Simulation summary

With SCAN+rVV10, we obtain for BaLaFeTaO₆ [I4̄] an E_f of -3.1 eV per atom.
With DFT-LDA, we obtain for AgFe2SbTe4 [Aem2] a total magnetic moment per atom of 0.0 Bohr magnetons per atom.